Simulation summary

Formula  System  Theory  Remark  ¹⁷O isotropic hyperfine coupling constant [MHz]  ¹⁷O dipolar hyperfine coupling T (A∥ = a_iso + 2T) [MHz]
low quartz (silica)  N-Li pair (N_O–Li_i), charge +1, spin 1/2, about C1 symmetry, nucleus: O with 2 Si at 1.60 to 1.62 Å, 2.67 Å from the atom with the most spin  r2SCAN on HSE06 geometries  in a test radical the isotropic part was over 25% off the all-electron value  -3.76  -6.34